| Crystal | Theory | Remark | Log10 of the forward rate constant in s⁻¹ (200 °C) | Log10 of the forward rate constant in s⁻¹ (300 °C) | Log10 of the forward rate constant in s⁻¹ (400 °C) |
|---|---|---|---|---|---|
| the reaction Mo(CH3C(CH2)(CH3)N)((CH3)3CN)* → Mo((CH3)3CN)* + CH3C(CH2)(CH3)N* on Mo(110) | harmonic transition-state theory on optB88-vdW//rev-vdW-DF2 | the same calculation in rev-vdW-DF2 missed its lab check on barriers; a ligand is bound by another atom than usual; the saddle has no imaginary mode on a rigid slab; the barrier may be too low, as DFT didn't follow the whole path | 4.1 | 5.7 | 6.9 |